Simulation summary

When GaN with 16.7% cation-site Gd doping in the layered-hexagonal (h-BN-type) phase, layers held planar (clamped to the wurtzite phase's (0001) plane at 0% biaxial strain, one quasi-random Ga40Gd8N48 cell) is calculated with LDA (remark: not checked against measurements), the energy relative to the wurtzite film is 455.4 meV per formula unit.